Compound, Space group, Case, Functional, Remark, Result
ferroelectric LiNbO3, R3c, interstitial Cr, DFT (r2SCAN), a lower state may be missing; the guest may have taken a host atom's site, "number of unpaired electrons in the +6 charge state 0.0; number of unpaired electrons in the +5 charge state 1; number of unpaired electrons in the +4 charge state 2; number of unpaired electrons in the +3 charge state 3; local magnetic moment on the Cr atom in charge state +5, within its PAW sphere 1.07 Bohr magnetons; local magnetic moment on the Cr atom in charge state +4, within its PAW sphere 1.87 Bohr magnetons"
gas-phase ion-pair formation e⁻ + MoO2Cl2(SMe2) → MoO2Cl(SMe2)⁺ + Cl⁻ + e⁻, -, -, ωB97M-V//ωB97X-D3(BJ), not checked against measurements, thermodynamic threshold (T = 0 K) 7.03 eV
Al, Fm-3m, "cleavage through a sheet of Sc on Al sites in the (111) plane, 3.63 Sc per nm² or 1 per 4 primitive cells of the plane, neutral cell, cut between atomic planes 2.30 Å apart", RPBE on rescaled r2SCAN geometries, not checked against measurements, "change in work of separation per Sc solute atom vs. the undoped crystal, without surface relaxation 0.11 eV; critical stress σc for rigid cleavage, estimated at the r²SCAN peak-stress opening 11.2 GPa; relative change in cohesive strength vs. the pure crystal (estimated at the r2SCAN peak-stress separation) 4.1 %"
HfO2/SiO2 on Si(001), -, O atom (bonded to 1 Si at 1.66 Å and 1 P at 1.66 Å with an angle of 148°; bonded to the added P; 0.1 Å into the Si from the Si/SiO2 interface at the channel's upper face) at a Si dangling bond (backed by two Si and one O) with P in place of the Si (charge 0; 0.5 Å into the Si from the Si/SiO2 interface at the channel's upper face) in a stack, hybrid DFT (HSE06), one small model of the interface, net charge on O from ground-state IAO population analysis -0.85 e
cubic indium oxide, -, "vacant In site (Va_In), In site with O coordination number 6 and average bond distance 2.19 Å, supercell moment 2 μB for charge +1, 1 μB for charge 0", DFT (r2SCAN), "the same atoms are lower as another defect; the host also self-traps holes; such barriers missed their lab check, and real ones can be far lower", "classical barrier to hole trapping by the defect in charge state 0, from configuration-coordinate curves 0.01 eV; Marcus barrier height for hole trapping at the defect with charge 0 0.01 eV"
hydrogen-passivated Si(100)-2×1 surface with one hydrogen atom on each dimer atom, -, "etch step (*O)(*Si)(*SiH)SiH + HCl(g) → (*Si)(*SiH)SiHCl + *OH (HCl breaking the Si-O back bond; O inserted in one of its back bonds), computational cell spanning 1.18 nm² in the surface plane", transition-state theory on rev-vdW-DF2//r2SCAN+rVV10, r2SCAN+rVV10 missed its lab check on barriers, "base-10 logarithm of the reaction rate in s⁻¹ per unoccupied site, starting from the gaseous reactant at 1 Torr and 25 °C -9.6; base-10 logarithm of the reaction rate in s⁻¹ per unoccupied site, starting from the gaseous reactant at 1 Torr and 250 °C -4.4; base-10 logarithm of the reaction rate in s⁻¹ per unoccupied site, starting from the gaseous reactant at 1 Torr and 600 °C -1.6; log10 k (k in s⁻¹, reaction from the adsorbed state, 25 °C) -4.9; log10 k (k in s⁻¹, reaction from the adsorbed state, 250 °C) 2.2; log10 k (k in s⁻¹, reaction from the adsorbed state, 600 °C) 6.0"
amorphous InGaZnO4 of low density (5.53 g/cm³), -, "O atom (bonded to 1 Ga and 3 Zn at 1.93 to 2.02 Å), defect-free, quenched sample 7", DFT (r2SCAN), such values missed their lab check; a learned potential made the glass, C_Q(¹⁷O) 2.21 MHz; asymmetry parameter η of the electric field gradient tensor 0.41
H-elimination step SiH3N(C(CH3)(NCH3))(CH3)(ad) → SiH2N(C(CH3)(NCH3))(CH3)(ad) + H(ad) on Ru(10-15), -, -, harmonic transition-state theory on optB88-vdW//rev-vdW-DF2, the same calculation in rev-vdW-DF2 missed its lab check on barriers; it probably has a faster way to split, "log10 of the reverse rate constant in s⁻¹ at 300 °C, per site at unit coverages 9.6; log10 of the reaction probability per incident gas molecule at 300 °C 0.0"